DFT results

Y3GaAl3N7 in No. 8 by HSE06 → theoretical energy band gap 3.27 eV
β-barium hexafluorozirconate by GW (G0W0 from r2SCAN) → theoretical energy band gap 10.52 eV
Fe (iron) in No. 191, (10-10) surface, 4.5 Å slab by PBEsol+DMFT → theoretical energy band gap 0.00 eV [experiment: bulk Fe (phase not stated): band gap 0 eV (a metal, no gap)]
SrAu2ZnGa in No. 119, (100) surface, 12.9 Å slab by r2SCAN → theoretical energy band gap 0.00 eV
Cu2Al, (001) film, about 8 Å thick ({0001} on the underlying hexagonal axes), with In for the outermost Al by PBEsol → theoretical energy band gap 0.00 eV
Ti2V3C4 in No. 12 by PBEsol → theoretical energy band gap 0.00 eV
VPt8, (110) surface slab, thickness: approx. 12 Å by r2SCAN → theoretical energy band gap 0.00 eV
Ta4Mn in No. 87, (110) surface, 5.1 Å slab by r2SCAN → theoretical energy band gap 0.00 eV
MgCd2ZnO4 in C2/m by HISS → theoretical energy band gap 3.05 eV
KMgSbBr4Cl2 in No. 5 by ωB97X → theoretical energy band gap 8.15 eV
Sc2Pd3Sn2 in No. 160, (11-20) surface, 11.3 Å slab by r2SCAN → theoretical energy band gap 0.00 eV
NiTeS in P3m1, sheet, 2 layers by LDA (VWN) → theoretical energy band gap 0.00 eV
Lu4Hf3O12 in No. 2 by HSE12s → theoretical energy band gap 6.49 eV
Sc2Te3 (scandium(III) telluride) in No. 167, (10-11) surface, 8.9 Å slab by HSE06 → theoretical energy band gap 1.71 eV
Sc7Co2S2 in No. 44, (010) surface, 20.3 Å slab by LDA → theoretical energy band gap 0.00 eV
Hf4FeNiAs2 in No. 6 by HSE06 → theoretical energy band gap 0.00 eV
V2Co2Zn in No. 127, (101) surface, 9.9 Å slab by r2SCAN → theoretical energy band gap 0.00 eV
Na2Ta2SeS3 in P3m1, (11-20) surface, 8.5 Å film by HISS → theoretical energy band gap 0.00 eV
PtAg in No. 59, (010) surface, 4.7 Å slab by HSEsol+SOC → theoretical energy band gap 0.00 eV
ZnTiO3 (zinc metatitanate) in No. 2 by HSE06 → theoretical energy band gap 5.09 eV [experiment: ZnTiO3 (R-3): band gap 3.06 eV]
Ir2CuAl4 in No. 166, (10-11) surface, 10.8 Å slab by r2SCAN → theoretical energy band gap 0.00 eV
Zr2Co2Al in No. 71 by HSE12s → theoretical energy band gap 0.00 eV
BaSr2In3 in No. 123, (101) surface, 7.7 Å slab by PBEsol → theoretical energy band gap 0.00 eV
SrMgHfPt2 in No. 119, (100) surface, 4.3 Å slab by HISS+SOC → theoretical energy band gap 0.00 eV